DFT results

Ag2AsSe3 (space group Imm2), (010) surface, 18.0 Å film
functional: BLYP
calculated energy band gap: 0.00 eV

GeSi3 (space group I-42d, #122)
functional: PBEsol
calculated energy band gap: 0.44 eV

SmPdP (space group P63/mmc, #194)
functional: r²SCAN
calculated energy band gap: 0.00 eV

Sc2SbAsO6 (space group Pm, #6)
functional: HSE12s
calculated energy band gap: 5.08 eV